Compound; Symmetry; Case; Theory; Remark; Result; measured
Cd6S5Te; R3; -; WC; -; formation energy -0.58 eV per atom; -
TaAsS; P4/nmm; -; GGA-PBEsol; -; density of states within about 0.2 eV of the Fermi level 0.714 states/eV per atom; -
Na2Ge4O9; Pca21; -; r²SCAN; -; "lowest optical phonon at the zone centre (negative if imaginary) 22.20 cm⁻¹; mean electronic relative permittivity 3.066; long-wavelength refractive index (mean over directions) 1.751"; Na2Ge4O9 (P63/m): refractive index = 1.731 (single crystal, in the basal plane)
Co2Pt5Ru3Si5; R3m; -; PET-OMat-S (machine-learned potential); without LO-TO splitting; highest zone-center phonon 342 cm⁻¹; -
Sb2TeSeS; C2/m; -; rMS-RPBEl; -; calculated band gap 0.00 eV; -
Ti2N2O; Cmc2_1; -; RS-DDH; -; calculated band gap 3.45 eV; -
CaCoF5; C2/m; biaxial ε_∥ = -1%, (001) plane; r²SCAN; -; "largest spin moment on one atom 3.217 μB; energy relative to the unstrained cell 2.761 meV/atom; mean in-plane stress, positive in tension -2.421 GPa"; -
chalcopyrite cadmium silicon phosphide; -; uniaxial ε_[110] = -2.4%, ε_⊥ = 0; vdW-DF-cx; -; electron effective mass 0.33 electron masses; -
MnRh2Cd4; P4/mmm; -; BEEF-vdW; -; "density of states within about 0.4 eV of the Fermi level 0.568 states/eV per atom; largest spin moment on one atom 3.925 μB"; -
dimanganese nitride (Mn2N); Pnnm; biaxial ε_∥ = +1%, (001) plane; r²SCAN; -; "lattice constant a 4.424 Å; lattice constant b 4.972 Å; lattice constant c 2.774 Å; density 6.742 g/cm³; mean distance to the nearest neighbour 1.958 Å; shortest distance from N to its first shell of neighbours 1.958 Å"; unstrained Mn2N (phase not stated): density = 6.51 g/cm³ (X-ray)
MoNbSeTe3; P3m1; -; r2SCAN+rVV10; -; magnetic moment 0.14 μB per atom; -
SrAg2AuGa4; I4/mmm; +2.4% uniaxial strain parallel to [001]; GGA-PBEsol; -; volume 20.5 Å³ per atom; -
Sc3RhCu2Al3; P-62m; -; vdW-DF; -; calculated band gap 0.00 eV; -
Al2B3P4As; R3m; biaxial ε_∥ = -3%, (0001) plane; r²SCAN; -; "lattice constant a 3.387 Å; lattice constant c 44.30 Å; density 3.228 g/cm³; mean distance to the nearest neighbour 2.070 Å; shortest distance from Al to its first shell of neighbours 2.222 Å; longest distance from Al to its first shell of neighbours 2.376 Å"; -
C12H12S4; P2_1/c; external pressure of 2 GPa; r2SCAN+D3(BJ); -; "lattice constant a 6.039 Å; lattice constant b 13.34 Å; lattice constant c 12.63 Å; density 1.861 g/cm³; mean distance to the nearest neighbour 1.237 Å; shortest distance from C to its first shell of neighbours 1.087 Å"; -
GeSiO4; P-421m; -0.8% biaxial strain in the (100) plane; HSE06@PBE; -; calculated band gap 5.13 eV; -
InTe2; C2/m; -; LDA; -; density of states within about 0.2 eV of the Fermi level 0.356 states/eV per atom; -
MgHg2Be2Te5; R3m; external pressure of 2 GPa; r²SCAN; -; "lattice constant a 4.300 Å; lattice constant c 107.5 Å; density 6.263 g/cm³; mean distance to the nearest neighbour 2.575 Å; shortest distance from Mg to its first shell of neighbours 2.700 Å; longest distance from Mg to its first shell of neighbours 2.753 Å"; -
Ti2Rh; I4/mmm; external pressure of 10 GPa; vdW-DF3-opt2; -; "density of states within about 0.2 eV of the Fermi level 0.436 states/eV per atom; mean Fermi velocity 4.484 10⁵ m/s"; -
Pd4Ag; R-3m; +1% uniaxial strain parallel to [11-20]; GGA-PBEsol; -; "energy relative to the unstrained cell 0.812 meV/atom; uniaxial stress, positive in tension 1.468 GPa"; -
Mg3La3NiPd2; P-62m; biaxial ε_∥ = +2%, (10-10) plane; r²SCAN; -; "density of states within about 0.2 eV of the Fermi level 0.745 states/eV per atom; energy relative to the unstrained cell 4.083 meV/atom; mean in-plane stress, positive in tension 1.387 GPa"; -
RbKCu2C4; P-4m2; external pressure of 2 GPa; HSE06; -; volume 22.2 Å³ per atom; -
SrPd3B; Imma; -; r²SCAN; -; elastic Debye temperature 275.1 K; -
Mn6ZnSn; P-6m2; -; BEEF-vdW; not the ground state; "density of states within about 0.2 eV of the Fermi level 1.365 states/eV per atom; spin polarisation near the Fermi level 36.75 %; largest spin moment on one atom 1.657 μB"; -